{"formula": "HfSiO4", "sg": "I41/amd", "case": "F on O's site next to Ti on Hf's site, in its lowest form at each charge", "xc": "DD-r²SCAN", "remark": "not checked against measurements", "charge-state +1 relaxation volume, Fermi level pinned to the valence band edge [Å3]": -5.8, "relaxation volume for q = +1, E_F at the CBM [Å3]": -1.9, "rate of change of the formation energy with equibiaxial tensile strain in (001), charge +1, Fermi level at the top of the valence band [meV/%]": 161, "minimum ∂E_form/∂ε over orientations, uniaxial tension along [100] with lateral relaxation, charge state +1, Fermi level at E_v [meV/%]": 45, "maximum strain derivative of the defect formation energy over orientations, uniaxial tension along [100], charge state +1, Fermi level at the VBM [meV/%]": 108}
{"formula": "a free-standing (101) film of 8 cation layers cut from polar orthorhombic (Pca21) HfO2", "case": "polar axis c, at -1.5% biaxial strain, bare", "xc": "one-shot HSE06 on r²SCAN+rVV10 orbitals and geometries", "remark": "not checked against measurements; includes the effect of the field from its faces' net charge; it may have no barrier to the lower form; only metastable", "(E_slab − N·E_bulk)/(2A), with E_bulk at the same strain as the slab [J m-2]": 1.977, "relative energy (unstrained monoclinic P21/c bulk taken as zero) [meV per cation]": 639.1}